Calculated properties

LAK run on HfZrAl6 (Cmcm) (remark: doubtful: it includes the strain energy of another functional's geometry) finished: energy of mixing ΔE_mix (reference states: ZrAl3 and HfAl3, both in space group I4/mmm) = 0.452 meV per atom